First-principles data

At the PBEsol level, Ca5NbO6 [C2/m, monoclinic] (+1.2% uniaxial strain along [100]) shows a lowest optical phonon at the zone centre (negative if imaginary) of 174.4 cm⁻¹.
At the PET-OMat-S (machine-learned potential) level, BaRhCoSb2 [I-4m2] shows a lowest optical phonon at the zone centre (negative if imaginary) of 50.93 cm⁻¹.
According to PET-OMAD-S (machine-learned potential), Al3P2Sb [Cm, monoclinic] has a lowest optical phonon at the zone centre (negative if imaginary) of 53.98 cm⁻¹.
At the HISS level, CuCo2Al3 [P4/mmm] shows a lowest optical phonon at the zone centre (negative if imaginary) of 134.2 cm⁻¹.